Computed values

Ru₃Ga₂Al (Cmmm, orthorhombic), (100)-oriented surface, 8.4-Å-thick slab
functional: HSE06
calculated band gap: 0.00 eV

Ru₄CoIr₇ (C2, monoclinic)
functional: HSE06
calculated band gap: 0.00 eV

SrVO₃ (P2₁/m, monoclinic), (010)-oriented surface, 5.9-Å-thick slab
functional: HSEsol
calculated band gap: 3.21 eV

FeTi2Si2 (P4/mbm), (100) surface, 12.0 Å film
functional: rev-vdW-DF2
calculated band gap: 0.00 eV

HfPd3 (R-3m), (0001) surface, 4.6 Å film
functional: HSE06
calculated band gap: 0.00 eV

SrMgPd2Ga (I-4m2)
functional: PBEsol
calculated band gap: 0.00 eV

Ag₂In₂S₃O (Pm, monoclinic)
functional: evGW0@PBEsol
calculated band gap: 1.35 eV

La₂CuAl₆Si₄ (R-3m, rhombohedral), (10-11)-oriented surface, 10.8-Å-thick slab
functional: HSEsol
calculated band gap: 0.00 eV

K₂BC₃N₃ (Fdd2, orthorhombic), (010)-oriented surface, 13.3-Å-thick slab
functional: HLE17
calculated band gap: 2.66 eV

Ni₃Co (P6₃/mmc, hexagonal)
functional: HSE12s
remark: doubtful: the cell isn't fully relaxed
calculated band gap: 0.00 eV

CoAl₂Si₂ (C2/m, monoclinic), (010)-oriented surface, 7.3-Å-thick slab
functional: r2SCAN
calculated band gap: 0.00 eV

Sc₃RuGa₂Al₃ (P-62m, hexagonal), (10-10)-oriented surface, 17.2-Å-thick slab
functional: r2SCAN
calculated band gap: 0.00 eV

Pb5SSe3Te (I4mm)
functional: HISS
calculated band gap: 0.91 eV

IrAl₃ (Pnma, orthorhombic)
functional: HSE06
calculated band gap: 0.00 eV

Rh₂PtIn (I4/mmm, tetragonal), (100)-oriented surface, 8.0-Å-thick slab
functional: HSE06
calculated band gap: 0.00 eV

HfAlC₂ (P4/mmm, tetragonal), (110)-oriented surface, 9.0-Å-thick slab
functional: MGGAC
calculated band gap: 0.00 eV